## V₂HfHgO₈ (No. 82), temperature: 300
r2SCAN+U results
lattice thermal conductivity in its best direction at 300 K by the Boltzmann equation in r2SCAN+U: 3.30 W/(m K)
mean lattice thermal conductivity with one isotope of each element at 300 K by the Boltzmann equation in r2SCAN+U: 3.00 W/(m K)
share of the heat-carrying phonons' scattering that is by four-phonon collisions at 300 K by the Boltzmann equation in r2SCAN+U: 4.5 %
free path beyond which half of the heat is carried at 300 K by the Boltzmann equation in r2SCAN+U: 13.1 nm
lattice thermal conductivity along a at 300 K by the Boltzmann equation in r2SCAN+U: 3.30 W/(m K)
lattice thermal conductivity along b at 300 K by the Boltzmann equation in r2SCAN+U: 3.30 W/(m K)

## InSbS (C2/m)
phonons at Γ and the response to a field (r2SCAN+rVV10) results
static permittivity, as AMSET was given it: 11.1
polar phonon's effective energy: 31 meV

## Al2Ta6O11 (P-3m1)
r²SCAN results
mean linear thermal expansion at 300 K in the full quasi-harmonic approximation by r2SCAN: 4.0 10⁻⁶/K
share of the positive part of the expansion at 300 K that modes with a negative Grüneisen parameter cancel, by r2SCAN: 2 %
ratio of the lattice thermal conductivity to the linear expansion at 300 K in r2SCAN: 6.62 MW/m

## NiCo₂Fe₃Si₂ (No. 115)
r²SCAN results
shear modulus: 102 GPa
Young's modulus: 263 GPa

## Bi₃LaSr₃ (No. 9)
strained cells' stresses (r2SCAN+rVV10) results
longitudinal modulus, as AMSET was given it: 68 GPa

## TiRu₂Sb(112) surface (No. 139)
r2SCAN+rVV10 results
surface energy: 1.37 J/m2

## Al₂TlAuPd₂Ti₃Li₂ (No. 44)
B3LYP results
formation energy: -0.56 eV/atom

## BeReWTa(210) surface (No. 216)
r²SCAN results
surface energy: 2.23 J/m2

## W₄CaC₄(110) surface (No. 87)
GGA-PBEsol results
work function: 2.46 eV

## AlGe₂AsO₈ (No. 71)
r²SCAN results
magnetic moment: 0.00 μB/atom

## Sn₇Ti₆O₂₆ (No. 113)
r²SCAN results
computed band gap: 1.95 eV

## Ti₄GeN₂ (No. 63)
r²SCAN results
density: 5.63 g/cm³
energy above competing phases: 46 meV/atom
cohesive energy: 6.01 eV/atom
states at Fermi level: 0.46 per eV per atom

## VTiMgO₄ (No. 91)
r2SCAN+U results
bulk modulus: 166 GPa

## lead titanate (PbTiO₃) (No. 55)
r2SCANh results
computed band gap: 2.57 eV

## GeSi2As (P-3m1)
r2SCAN+D4 results
bulk modulus: 47 GPa

## scheelite-type zirconium germanate
r²SCAN results
magnetic moment: 0.00 μB/atom

## FeF4 (C2/c), temperature: 300
HSE06 results
remark: without scattering by spins
lattice thermal conductivity in its best direction at 300 K by the Boltzmann equation in HSE06: 1.38 W/(m K)
mean lattice thermal conductivity with one isotope of each element at 300 K by the Boltzmann equation in HSE06: 1.11 W/(m K)
lattice thermal conductivity along a at 300 K by the Boltzmann equation in HSE06: 1.38 W/(m K)
lattice thermal conductivity along b at 300 K by the Boltzmann equation in HSE06: 1.38 W/(m K)
lattice thermal conductivity along c at 300 K by the Boltzmann equation in HSE06: 0.58 W/(m K)

## Ba4PtP2 (I-42d), temperature: 600, bands: hse06, carriers: electrons, doping: 19
AMSET without the carriers' screening of phonons (r2SCAN's bands fitted to HSE06's, with spin-orbit coupling) results
mobility of electrons at 600 K by AMSET: 18 cm²/(V s)
mobility of electrons at 600 K by AMSET along the second-best axis: 5 cm²/(V s)
share of polar phonons in the pure crystal's scattering of electrons at 600 K: 96 %
rate at which polar phonons scatter electrons in the pure crystal at 600 K: 199.1 per ps
mobility with 10¹⁹ electrons per cm³ at 600 K by AMSET: 17 cm²/(V s)
conductivity with 10¹⁹ electrons per cm³ at 600 K by AMSET: 28 S/cm

## Mo₂NbHg₂KTe₃Se₃ (No. 157)
r2SCAN+rVV10 results
formation energy: -0.61 eV/atom

## Au₄AgI₃Br₂ (No. 20)
HSEsol results
volume: 32.0 Å³/atom

## Al₁₂CuTb₄ (No. 229)
r²SCAN results
remark: 4f moments left out
magnetic moment: 0.00 μB/atom

## NiMg₃O₄ (No. 123), temperature: 300, grain: 20
Boltzmann equation in PET-OMat, on a structure that the potential relaxed and DFT didn't results
mean lattice thermal conductivity in grains of 20 nm at 300 K by the Boltzmann equation in a learned potential: 8.81 W/(m K)

## α-beryllium oxide, temperature: 300, grain: 20
r²SCAN results
lattice thermal conductivity in its best direction at 300 K by the Boltzmann equation in r2SCAN: 380.71 W/(m K)
mean lattice thermal conductivity with one isotope of each element at 300 K by the Boltzmann equation in r2SCAN: 386.50 W/(m K)
share of the heat-carrying phonons' scattering that is by four-phonon collisions at 300 K by the Boltzmann equation in r2SCAN: 5.1 %
free path beyond which half of the heat is carried at 300 K by the Boltzmann equation in r2SCAN: 103.2 nm
lattice thermal conductivity along a at 300 K by the Boltzmann equation in r2SCAN: 380.71 W/(m K)
lattice thermal conductivity along b at 300 K by the Boltzmann equation in r2SCAN: 380.71 W/(m K)
observed: thermal conductivity = 370 W/(m K) (bromellite, in the basal plane)

## MgSi₈C₈ (No. 166)
HSE06 results
computed band gap: 2.10 eV